Calculated properties

r²SCAN with HSE06 band edges predicts that Ge (111) covered by TiRu (remark: this method failed its lab check) has an electron barrier of 0.53 eV and a hole barrier of 0.12 eV. r²SCAN+rVV10 gives Fm-3m Ag (111) on top of Fdd2 Au₂O₃ (010) (remark: this method failed a lab check: work of separation) a work of separation of 2.36 J/m². r²SCAN predicts that amorphous SiO₂ covered by Ni₃Y (remark: a learned potential made the glass) has an effective work function of 3.618 eV and a work function of the parted electrode of 2.946 eV. r²SCAN predicts that Pb substituting for Si at the interface between GaP and the Si(001) substrate (1.69×10¹⁴ per cm²) has an energy relative to the main interface site (in place of Si, in the interior of Si) of 0.07 eV, an energy relative to the main interface site (in place of Si, in the seventh atomic layer of Si) of 0.07 eV, an energy relative to the main interface site (in place of Si, in the third atomic layer of Si) of 0.04 eV, an energy relative to the main interface site (in place of Si, in the second atomic layer of Si) of 0.15 eV and an energy relative to the main interface site (in place of Si, in the first atomic layer of Si) of 0.00 eV.